| formula | symmetry | system | theory | remark | substitution energy E_sub [eV] |
|---|---|---|---|---|---|
| V3Mo3B4 | C2 | Nb substituting for V (6-fold site), 1 in 9 | DFT (LDA) | doubtful: it includes the strain energy of another functional's geometry | 0.26 |
| Ca2Ir3ZnGa4 | P-4m2 | Cd substituting for Ga (site 2 of 3), 1 in 16 | DFT (r2SCAN) | - | 1.40 |
| HP3-SiS2 | - | point defect Zn_Si, site fraction 1/8 | DFT (PBEsol) | - | 2.94 |
| trigonal AlIn3Sc2N6 | P31m | point defect As_N (next to 3 In and 1 Sc), site fraction 1/18 | hybrid DFT (HSE06) | doubtful: it includes the strain energy of another functional's geometry | 1.91 |